{"compound": "a-HfO2 slab with 6.7 surface OH per nm²", "system": "tetrakis(dimethylamido)hafnium adsorbed on a full inhibitor layer of 1-hexyne (bound by BuCCH + OH* → C6H9* + H2O; 5.0 per nm²), less one molecule per cell,, A = 1.19 nm² per cell", "method": "transition-state theory on HSE06-D3(BJ)//r2SCAN+rVV10", "remark": "not checked against measurements; one patch of a glass that a learned potential made; with estimated vibrations", "Arrhenius activation energy of molecular desorption (250 °C) [eV]": 0.72, "log10 of the rate constant of molecular desorption in s⁻¹ (150 °C)": 10.5, "log10 of the rate constant of molecular desorption in s⁻¹ (250 °C)": 12.2}
{"compound": "amorphous SiO2 with 4.1 OH per nm²", "system": "reaction AlH3(NMe3) → AlH3* + NMe3 (AlH3(NMe3) = trihydrido(trimethylamine)aluminium) at a full inhibitor layer of (dimethylamino)trimethylsilane (bound by SiMe3(NMe2) + H* → SiC3H9* + C2H7N; 2.8 per nm²), 1.45 nm² cell, gas at 10 Pa", "method": "transition-state theory on optB88-vdW//r2SCAN+rVV10", "remark": "not checked against measurements; from a constrained structure, not a true saddle; one patch of a glass that a learned potential made; the products lie above the transition state; the slab has a lower form; with estimated vibrations", "Arrhenius activation energy of the reaction from the adsorbed state (250 °C) [eV]": 0.51, "log10 of the rate constant of the reaction from the adsorbed state in s⁻¹ (250 °C)": 7.9, "log10 of the reaction probability per collision (250 °C)": -5.3}
{"compound": "bare W(110)", "system": "reaction Mo(MeCp)(CO)2(NO) → Mo(MeCp)(CO)(NO)* + CO* (Mo(MeCp)(CO)2(NO) = dicarbonyl(methylcyclopentadienyl)(nitrosyl)molybdenum) at a full inhibitor layer of butanethiol (bound by BuSH → C4H9S* + ½ H2; 6.1 per nm²), 1.48 nm² cell, gas at 10 Pa", "method": "transition-state theory on optB88-vdW//r2SCAN+rVV10", "remark": "not checked against measurements; from a constrained structure, not a true saddle; the inhibitors move aside, over an unknown barrier; the top may be a constrained point on the way into the layer; with estimated vibrations", "log10 of the rate constant of the reaction from the adsorbed state in s⁻¹ (250 °C)": -41.8}
{"compound": "TiN (100), bare", "system": "reaction [CH3O3S]* + MoCl5 → Cl* + [CH3O3S]MoCl4* at a full inhibitor layer of methanesulfonic acid (bound by MeSO3H → CH3SO3* + ½ H2; 5.6 per nm²), less one molecule per cell,, 1.78 nm² slab cell, gas phase at 10 Pa", "method": "transition-state theory on optB88-vdW//r2SCAN+rVV10", "remark": "not checked against measurements; each molecule is taken to wait as the bound ion; from a constrained structure, not a true saddle; the adsorbed precursor is ionized, so this holds only at about one per cell; the final products' energy is unknown; with estimated vibrations", "log10 of the net rate per site in s⁻¹, ignoring competing reactions (250 °C)": -28.8, "log10 of the net rate per site in s⁻¹, ignoring competing reactions (400 °C)": -22.7, "log10 of the net rate per site in s⁻¹, ignoring competing reactions (550 °C)": -19.0}
{"compound": "clean (0001) surface of ruthenium", "system": "reaction C6H5S* + H2O → PhSH + OH* at a full inhibitor layer of benzenethiol (bound by PhSH → C6H5S* + ½ H2; 1.9 per nm²), A = 1.57 nm² per cell", "method": "r2SCAN+rVV10", "remark": "this method missed its lab check on layers' densities and losses", "activation barrier (from the adsorbed state) [eV]": 1.08, "transition-state energy (relative to the separated reactants) [eV]": 0.69, "reaction energy (from the separated reactants to the adsorbed products) [eV]": 0.67, "reaction energy (from the separated reactants to the separated products) [eV]": 3.87, "reaction energy (from the separated reactants to the separated products, with the surface annealed) [eV]": 3.72, "desorption energy of the gaseous product [eV]": 3.20}
{"compound": "clean (111) surface of copper", "system": "reaction Ru(tmm)(CO)3 → Ru(CO)3* + tmm* (Ru(tmm)(CO)3 = tricarbonyl(trimethylenemethane)ruthenium) at a full inhibitor layer of isopropanol (bound by iPrOH → C3H7O* + ½ H2; 3.4 per nm²), less one molecule per cell,, A = 1.48 nm² per cell", "method": "r2SCAN+rVV10", "remark": "not checked against measurements; from a constrained structure, not a true saddle; the inhibitors move aside, over an unknown barrier; the top may be a constrained point on the way into the layer", "transition-state energy (relative to the separated reactants) [eV]": -0.21, "shift of the transition-state energy by the inhibitor (inhibited less uninhibited surface, each at its best site) [eV]": 0.33}